1. orthorhombic MgZrIn (Amm2): r2SCAN meta-GGA (remark: metallic, and in good metals electrons carry most of the heat) bulk over shear modulus 1.50, longitudinal sound speed 5.02 km/s, transverse sound speed 2.98 km/s, mean sound speed 3.30 km/s, Debye temperature 352 K, minimum lattice thermal conductivity 0.78 W/(m K)
2. K2Ac2Hf3O10 (I4/mmm): r2SCAN meta-GGA electrons per atom (filled shells, Hf 5d) 1.8, band centre from the valence band top (filled shells, Hf 5d) -2.68 eV, electrons per atom (filled shells, O 2p) 4.9, band centre from the valence band top (filled shells, O 2p) -1.69 eV
3. sodalite-type Sr$_{4}$Al$_{6}$O$_{12}$Se: r2SCAN meta-GGA bulk modulus 88 GPa
4. orthorhombic CaLa$_{4}$As$_{5}$ (Immm): r²SCAN+rVV10 unscreened plasma energy of free electrons 2.28 eV, least unscreened plasma energy over polarisations 1.81 eV, lowest plasmon 10.40 eV, sunlight absorbed by an opaque piece 67 %, daylight through a 10 nm film 54 %, width of hyperbolic range 0.00 eV
5. monoclinic Zr$_{6}$P$_{2}$N (C2/m): r2SCAN meta-GGA shear modulus 80.3 GPa, Young's modulus 204 GPa, Poisson ratio 0.27, density 6.43 g/cm³, hydrostatic bulk modulus 147 GPa, universal anisotropy index 0.28
6. Ti4Ni2Al5 (P2/m): r2SCAN meta-GGA resistivity times mean free path along worst axis 31.8 ×10⁻¹⁶ Ω m²
7. orthorhombic Pd$_{3}$In (Pmmn): r2SCAN meta-GGA mean Bader basin volume (Pd) 16.4 Å³, mean Bader basin volume (In) 14.7 Å³
8. tetragonal Ba$_{2}$Mg$_{3}$GaGe$_{4}$ (P$\bar{4}$m2): r2SCAN meta-GGA reflectance (450 nm) 53 %, reflectance (550 nm) 49 %, reflectance (633 nm) 44 %, reflectance (650 nm) 43 %
9. monoclinic SnSiO$_{3}$ (P2/c): HSE06 hybrid DFT calculated least direct gap 3.45 eV, calculated band gap with spin-orbit coupling 3.44 eV, calculated least direct gap with spin-orbit coupling 3.44 eV
10. orthorhombic Sm$_{2}$Ir$_{3}$Ge$_{5}$ (Ibam): r2SCAN meta-GGA states at Fermi level with spin-orbit coupling 0.33 per eV per atom
11. rhombohedral Sr$_{2}$PdGa (R3m): r²SCAN+rVV10 mean Bader basin volume (Sr) 34.3 Å³, mean Bader basin volume (Pd) 33.3 Å³, mean Bader basin volume (Ga) 31.3 Å³
12. hexagonal La$_{3}$NiIn$_{5}$ (P$\bar{6}$2m): r2SCAN meta-GGA bulk modulus 60 GPa
13. orthorhombic YRhGe (Pnma): r2SCAN meta-GGA unscreened plasma energy of free electrons 3.02 eV, least unscreened plasma energy over polarisations 2.54 eV, lowest plasmon 16.02 eV, sunlight absorbed by an opaque piece 50 %, daylight through a 10 nm film 29 %, width of hyperbolic range 0.00 eV
14. trigonal Y$_{3}$RhCu$_{2}$ (P$\bar{3}$m1): r2SCAN meta-GGA reflectance (450 nm) 37 %, reflectance (550 nm) 40 %, reflectance (633 nm) 51 %, reflectance (650 nm) 54 %
15. orthorhombic MnFe$_{3}$B$_{4}$ (Pmm2): r2SCAN meta-GGA shear modulus 180 GPa, Young's modulus 433 GPa, Poisson ratio 0.20, density 6.73 g/cm³, hydrostatic bulk modulus 240 GPa, universal anisotropy index 0.13
16. trigonal Mg$_{7}$Au$_{2}$Ga (P3m1): r2SCAN meta-GGA unscreened plasma energy of free electrons 5.53 eV, least unscreened plasma energy over polarisations 4.94 eV, lowest plasmon 10.38 eV, plasmonic quality −ε1/ε2 at 633 nm 0.12, sunlight absorbed by an opaque piece 28 %, daylight through a 10 nm film 18 %
17. triclinic V$_{6}$O$_{5}$F$_{19}$ (P1): r²SCAN+U+rVV10 shifted to the HSE06 gap onset of direct absorption at 1 per μm 4.03 eV, calculated onset above band gap 0.47 eV, onset of direct absorption at 10 per μm 4.09 eV, direct absorption at 589 nm 0.00 per μm, efficiency of an ideal solar cell 0.5 μm thick by direct absorption 0.1 %
18. monoclinic Mg$_{3}$Pt$_{2}$Zn$_{2}$ (C2/m): r2SCAN meta-GGA plasma frequency 7.38 eV, rms Fermi velocity 10.4 ×10⁵ m/s, resistivity times mean free path 9.60 ×10⁻¹⁶ Ω m², lowest plasma frequency 7.29 eV, highest plasma frequency 7.45 eV, resistivity times mean free path along best axis 9.56 ×10⁻¹⁶ Ω m²
19. monoclinic Ca$_{3}$Cu$_{3}$Ge (C2/m): r2SCAN meta-GGA reflectance (450 nm) 46 %, reflectance (550 nm) 56 %, reflectance (633 nm) 58 %, reflectance (650 nm) 58 %
20. cubic Rh$_{2}$PdSn (Fm$\bar{3}$m): r2SCAN meta-GGA magnetisation 0.13 T, spin polarisation at Fermi level -67 %
21. Cs2S5O16 (P21): r2SCAN meta-GGA shear modulus 5.9 GPa, Young's modulus 15.4 GPa, Poisson ratio 0.31, density 2.96 g/cm³, hydrostatic bulk modulus 13.5 GPa, universal anisotropy index 0.46
22. Sc2ZrN3 (Immm): r2SCAN meta-GGA permittivity at 633 nm (ε1) -0.77, permittivity at 633 nm (ε2) 0.64
23. rhombohedral MgPtO$_{3}$ (R3c): r2SCAN meta-GGA elastic constant (C11) 319 GPa, elastic constant (C12) 142 GPa, elastic constant (C13) 156 GPa, elastic constant (C33) 268 GPa, elastic constant (C44) 134 GPa, elastic constant (C14) -26.3 GPa
24. monoclinic Rb$_{2}$PuBr$_{2}$Cl$_{4}$ (C2/m): r²SCAN+U quadrupole coupling size (Br) 73.5 MHz, highest NQR line (Br) 36.7 MHz, field gradient Vzz (Cl) 4.02 ×10²¹ V/m², field gradient's asymmetry (Cl) 0.07, quadrupole coupling size (Cl) 7.94 MHz, highest NQR line (Cl) 3.97 MHz